Calculated properties

FeZr6Cl14 (Cmce) was studied in r2SCAN+rVV10, where its me* equals 24.00 m₀.
Within r2SCAN+rVV10, LiIn2AsSe2 (I-4m2) is found to have a me* of 0.13 m₀.
C28H22Cl2N2 (P-1) was studied in r2SCAN+rVV10, where its me* equals 4.30 m₀.
Within r2SCAN+rVV10, Rb3TlW2S8 (P-3m1, #164) is found to have a me* of 1.20 m₀.
Within DFT-r2SCAN, YCuGeSe3 (Cmcm) is found to have a me* of 0.43 m₀.
NaCaBeCl5 (C2/c) was studied in r2SCAN+rVV10, where its me* equals 0.48 m₀.
CsYbBr3 (Pm-3m, #221) was studied in r2SCAN+rVV10, where its me* equals 0.33 m₀.
Na6AtBr5 (C2/m) was studied in r2SCAN+rVV10, where its me* equals 0.31 m₀.